Simulation summary

[r2SCAN meta-GGA] AuYSi (space group P-6m2) (remark: doubtful: it relaxed to a cell whose proportions differ from the given one's by over 8%): Debye temperature from elastic constants = 296.0 K
[DFT (PBEsol)] LiIO3 (space group P6_3), 2.5 GPa: computed direct band gap = 3.372 eV